PBEsol gives interstitial-site S at the 70° asymmetric boundary joining (10 -6 -4 1) and (8 -6 -2 -9) grain surfaces in Ru (hcp) (76 sites prescreened with a machine-learned potential, this one at rank 11 from the most stable, 0.99 solute atoms per square nanometre) (remark: not checked against measurements) an E_seg relative to the most stable site in bulk Ru (negative if bound) of -2.56 eV.